DFT results

* orthorhombic ordered Zr$_{1.5}$Ti$_{0.5}$Pd [Cmmm, no. 65]: r2SCAN DOS(E$_{F}$) 0.80 per eV per atom
* cubic AuCa$_{3}$O [Pm$\bar{3}$m, no. 221]: r2SCAN free-carrier plasma energy without interband screening 3.81 eV, lowest plasmon excitation energy 2.18 eV, energy width of the transparent range above the plasmon 0.00 eV, localized surface plasmon resonance quality factor −ε$_{1}$/ε$_{2}$ at 633 nm 1.7, α$_{s}$ (opaque sample) 42 %, visible light transmission (VLT) through a 10 nm film 84 %